First-principles data

CdBrCl (Pnma, orthorhombic)
functional: r²SCAN+rVV10
ΔEf: -1.22 eV per atom

Tb6Zr6N11 (C2/m, monoclinic)
functional: r²SCAN
ΔEf: -1.88 eV per atom

stillwellite-type BaBPO5
functional: r²SCAN
ΔEf: -2.91 eV per atom

spinel MgGa2O4 (Fd-3m)
functional: HSE
ΔEf: -2.23 eV per atom

Bi3TiF13 (P63/mcm, hexagonal)
functional: r²SCAN
ΔEf: -2.87 eV per atom

Mg4Ge2Te3 (P63/mmc, hexagonal)
functional: r²SCAN+rVV10
ΔEf: -0.62 eV per atom

Na3LiMo6Se8 (P-1)
functional: r²SCANh
ΔEf: -0.91 eV per atom

LiZnTaO4 (Imma, orthorhombic)
functional: r²SCAN
ΔEf: -2.48 eV per atom

Mg5Ta4O15 (P1, triclinic)
functional: r²SCAN
ΔEf: -3.03 eV per atom

Ga15Al16Ge2As31 (R3m, rhombohedral)
functional: r²SCANh
ΔEf: -0.52 eV per atom

K3HI2 (Pnma, orthorhombic)
functional: r²SCAN+rVV10
ΔEf: -1.20 eV per atom

In3N2 (P3m1, trigonal)
functional: GGA-PBEsol
ΔEf: 0.05 eV per atom